## monoclinic BaSiGe (P2/c), 2:2 superlattice
r2SCAN results
average distance from Si to its 3 nearest neighbors: 2.488 angstrom
average distance from Ge to its 3 nearest neighbors: 2.574 angstrom